DFT results

compound; case; theory; remark; trap energy E_T − E_V for the 0/-1 transition, with E_V of 4H-SiC [eV]
hydrogen interstitial (H_i) in the vicinity of the SiO2–4H-SiC(1-100) interface; 2.9 Å into the 4H-SiC from interface 1, bonded to 1 C + 1 Si at charge +1, bonded to 3 Si at charge -1; DFT (r2SCAN); "one site in one model; a metastable level in HSE06; its depth differs with its charge; the same calculation in HSE06 missed its lab check"; 1.05